First-principles data

Q: What does PBE give for gurimite (Ba3V2O8) (remark: the highest of several in any direction)?
A: The LO phonon at Γ is 902 cm⁻¹.

Task: estimate the RPBE result for Li2GeO3 (#36) (remark: the highest of several in any direction).
Answer: LO phonon at Γ 835 cm⁻¹

Task: estimate the PBE0 result for orthorhombic MoO3 (remark: it relaxed far from the starting structure; the highest of several in any direction).
Answer: LO phonon at Γ 1105 cm⁻¹

Task: estimate the HSE06+D3 result for zircon LuVO4 (remark: the highest of several in any direction).
Answer: LO phonon at Γ 1011 cm⁻¹

Task: estimate the HSE06 result for Ca12Al14O33 (#82) (remark: the highest of several in any direction).
Answer: LO phonon at Γ 935 cm⁻¹

Task: estimate the PBE+D3 result for K3GdF6 (P21/c) (remark: the highest of several in any direction).
Answer: LO phonon at Γ 424 cm⁻¹

Q: What does PBE+D3 give for anatase TiO2 (#141) (remark: the highest of several in any direction)?
A: The LO phonon at Γ is 837 cm⁻¹.

Task: estimate the r²SCAN+rVV10 result for ZrSnS3 (#62) (remark: the highest of several in any direction).
Answer: LO phonon at Γ 339 cm⁻¹

Q: What does HSE06+D3 give for Bi2Mo2O9 (#14) (remark: D3 may have made this false; the highest of several in any direction)?
A: The LO phonon at Γ is 966 cm⁻¹.

Task: estimate the r²SCAN+D4 result for franklinite (ZnFe2O4) (remark: the highest of several; with HSE06's ε∞).
Answer: LO phonon at Γ 643 cm⁻¹

Experimentally, YbS (Fm-3m) has a zone-centre LO phonon of 276 cm⁻¹ (77 K, IR).
Task: estimate the LDA result for rock-salt YbS (Fm-3m) (remark: the same as its TO mode, since it is a metal in this method).
Answer: LO phonon at Γ 254 cm⁻¹

Task: estimate the r²SCAN0 result for Ta3N5 (Cmcm) (remark: the highest of several in any direction).
Answer: LO phonon at Γ 1000 cm⁻¹

Task: estimate the B3LYP result for zircon-type TmPO4 (remark: the highest of several in any direction).
Answer: LO phonon at Γ 1185 cm⁻¹

Task: estimate the PBEsol result for Ca(OH)2 (P-3m1) (remark: the highest of several in any direction).
Answer: LO phonon at Γ 3676 cm⁻¹

Q: What does PBEsol give for orthorhombic Al2W3O12 (remark: the highest of several in any direction)?
A: The LO phonon at Γ is 1040 cm⁻¹.

Task: estimate the LDA result for 2H-WSe2 (#194) (remark: the highest of several in any direction).
Answer: LO phonon at Γ 309 cm⁻¹